Calculated properties

Q: What does rigid-ion Morse (force field) give for ilmenite-type zinc metatitanate (R-3) (+2.4% uniaxial deformation along [11-20], cell otherwise fixed)?
A: The E(ε) − E(0) is 5.846 meV per atom and the σ_uniaxial (tensile > 0) is 7.341 GPa.

Q: What does Stillinger-Weber (force field) give for CdHgZnS3 (P3m1) (+6.75% shear strain between [1-100] and [11-20])?
A: The E(ε) − E(0) is 12.10 meV per atom and the shear stress is 2.432 GPa.

Task: estimate the EAM (force field) result for Mg7 Ta1 (Fm-3m) (+3% uniaxial deformation along [001], cell otherwise fixed).
Answer: E(ε) − E(0) 3.812 meV per atom and σ_uniaxial (tensile > 0) 1.804 GPa

Task: estimate the GGA-PBE result for Al3 N7 Sc2 Y2 (R-3m) (+1.2% equibiaxial strain in (0001)).
Answer: E(ε) − E(0) 4.282 meV per atom and average in-plane normal stress (+ tensile, − compressive) 5.217 GPa

Q: What does SevenNet-0 (machine-learned potential) give for MnNiP (P-62m) (-3.6% biaxial strain in the (0001) plane, other dimensions held)?
A: The E(ε) − E(0) is 42.45 meV per atom and the average in-plane normal stress (+ tensile, − compressive) is -18.26 GPa.

Q: What does rigid-ion Morse (force field) give for ZrTiO4 (Cmmm) (+2.25% shear strain between [100] and [001])?
A: The E(ε) − E(0) is 3.739 meV per atom and the shear stress is 4.596 GPa.

Q: What does PET-OMat-S (machine-learned potential) give for Ti3W3Ru7 (R3m) (+2.4% biaxial strain in the (0001) plane, other dimensions held)?
A: The E(ε) − E(0) is 26.46 meV per atom and the average in-plane normal stress (+ tensile, − compressive) is 11.01 GPa.

Task: estimate the GFN1-xTB (tight binding) result for ordered Sn0.25Ge0.375Si0.375 (Cm) (-1% [100] uniaxial strain).
Answer: E(ε) − E(0) 0.794 meV per atom and σ_uniaxial (tensile > 0) -1.030 GPa

Q: What does GGA-PBEsol give for Nb1 O6 Pb2 Sc1 (Amm2) (-1% equibiaxial strain in (001))?
A: The E(ε) − E(0) is 2.465 meV per atom and the average in-plane normal stress (+ tensile, − compressive) is -2.633 GPa.

Q: What does MACE-MPA-0 (machine-learned potential) give for ordered Ta0.5Nb0.5C (R-3m) (+1.2% equibiaxial strain in (0001))?
A: The E(ε) − E(0) is 6.014 meV per atom and the average in-plane normal stress (+ tensile, − compressive) is 6.969 GPa.

Q: What does CHGNet 0.3.0 (machine-learned potential) give for Al1 Ba4 Fe1 Nb2 O12 (Amm2) (+4.5% [010] uniaxial strain)?
A: The E(ε) − E(0) is 14.16 meV per atom and the σ_uniaxial (tensile > 0) is 7.351 GPa.

Q: What does GGA-PBEsol give for HfZr3Se8 (C2/m) (+2.4% uniaxial strain along [100], other dimensions held)?
A: The E(ε) − E(0) is 2.768 meV per atom and the σ_uniaxial (tensile > 0) is 1.515 GPa.

Q: What does SevenNet-l3i5+D3(BJ) (machine-learned potential) give for Ge2CO6 (C2) (+1.6% biaxial strain in the (001) plane, other dimensions held)?
A: The E(ε) − E(0) is 2.721 meV per atom and the average in-plane normal stress (+ tensile, − compressive) is 2.329 GPa.

Q: What does PET-MAD-S 1.6+D3(BJ) (machine-learned potential) give for Cl6 Cs2 Pb1 Sn1 (P4/mmm) (-1% equibiaxial strain in (001))?
A: The E(ε) − E(0) is 1.393 meV per atom and the average in-plane normal stress (+ tensile, − compressive) is -0.660 GPa.

Q: What does EDIP (force field) give for 27R-carborundum (R3m) (-0.8% [1-100] uniaxial strain)?
A: The E(ε) − E(0) is 0.805 meV per atom and the σ_uniaxial (tensile > 0) is -3.103 GPa.

Q: What does LDA give for tripotassium arsenide (K3As) (Fm-3m) (-1% equibiaxial strain in (110))?
A: The E(ε) − E(0) is 0.903 meV per atom and the average in-plane normal stress (+ tensile, − compressive) is -0.493 GPa.

Task: estimate the GGA-PBEsol result for ordered Sn0.3125Ge0.4375Si0.25 (P3m1) ([1-100]–[11-20] shear strain: +4.5%).
Answer: E(ε) − E(0) 3.797 meV per atom and shear stress 1.119 GPa

Task: estimate the MACE-MPA-0+D3(BJ) (machine-learned potential) result for Na2 Nb1 O6 Ta1 (R3) ([1-100]–[0001] shear strain: +2.25%).
Answer: E(ε) − E(0) 0.603 meV per atom and shear stress 0.654 GPa

Q: What does MACE-MPA-0 (machine-learned potential) give for Pb4FeRuTa2O12 (I4/mmm) (-3% uniaxial strain along [100])?
A: The E(ε) − E(0) is 6.757 meV per atom and the σ_uniaxial (tensile > 0) is -5.449 GPa.

Task: estimate the optB88-vdW result for lithium ditungstate (Li2W2O7) (P-1) (-2% equibiaxial strain in (001)).
Answer: E(ε) − E(0) 3.547 meV per atom and average in-plane normal stress (+ tensile, − compressive) -2.263 GPa

Q: What does GGA-PBE give for a 2D form of germanium(II) sulfide (GeS) (-0.5% equibiaxial in-plane strain)?
A: The E(ε) − E(0) is 0.524 meV per atom and the mean in-plane 2D stress (positive = tensile) is -0.253 N/m.

Q: What does r²SCAN give for Rh2O3(III)-type indium sesquioxide ([100]–[001] shear strain: +1.5%)?
A: The E(ε) − E(0) is 0.706 meV per atom and the shear stress is 1.201 GPa.

Task: estimate the rigid-ion Morse (force field) result for SrCu2O2 (I41/amd) (+1% biaxial strain in the (110) plane) (remark: doubtful: it relaxed to a cell whose proportions differ from the given one's by over 8%).
Answer: E(ε) − E(0) 1.076 meV per atom and average in-plane normal stress (+ tensile, − compressive) 1.255 GPa

Task: estimate the PET-OMat-S (machine-learned potential) result for silver(I) phosphate (Ag3PO4) (C2/c) ((010) biaxial strain, ε∥ = +2%, ε⊥ = 0).
Answer: E(ε) − E(0) 4.354 meV per atom and average in-plane normal stress (+ tensile, − compressive) 2.283 GPa

Task: estimate the PET-OMAD-S (machine-learned potential) result for aluminium (Al) (Fm-3m) (+2% uniaxial deformation along [111], cell otherwise fixed).
Answer: E(ε) − E(0) 2.623 meV per atom and σ_uniaxial (tensile > 0) 2.481 GPa

Q: What does GGA-PBEsol give for C2 Cr1 Mo1 (P6_3/mmc) (+0.5% equibiaxial strain in (0001))?
A: The E(ε) − E(0) is 0.940 meV per atom and the average in-plane normal stress (+ tensile, − compressive) is 3.433 GPa.

Q: What does MACE-MPA-0 (machine-learned potential) give for Ga1 Si1 V6 (Pm-3) (+3% equibiaxial strain in (001))?
A: The E(ε) − E(0) is 15.75 meV per atom and the average in-plane normal stress (+ tensile, − compressive) is 6.387 GPa.

Task: estimate the PET-OMat-S (machine-learned potential) result for Ga7 N2 P5 (R3m) (+1% equibiaxial strain in (0001)).
Answer: E(ε) − E(0) 2.046 meV per atom and average in-plane normal stress (+ tensile, − compressive) 1.788 GPa

Q: What does MACE-MPA-0 (machine-learned potential) give for Fe6 Ga4 Li1 (R-3m) (-4.5% equibiaxial strain in (0001))?
A: The E(ε) − E(0) is 56.16 meV per atom and the average in-plane normal stress (+ tensile, − compressive) is -17.16 GPa.

Q: What does CHGNet 0.3.0 (machine-learned potential) give for Bi2 Fe1 O6 Sc1 (R3) ((0001) biaxial strain, ε∥ = +1%, ε⊥ = 0)?
A: The E(ε) − E(0) is 2.135 meV per atom and the average in-plane normal stress (+ tensile, − compressive) is 2.533 GPa.

Q: What does LDA give for Hf1 Pt1 S2 Se2 (Pm) ([010]–[100] shear strain: +3%)?
A: The E(ε) − E(0) is 0.794 meV per atom and the shear stress is 0.416 GPa.

Task: estimate the PET-OMAD-S (machine-learned potential) result for Cd1 Pb3 Te4 (Imma) (-0.8% equibiaxial strain in (100)).
Answer: E(ε) − E(0) 1.563 meV per atom and average in-plane normal stress (+ tensile, − compressive) -1.009 GPa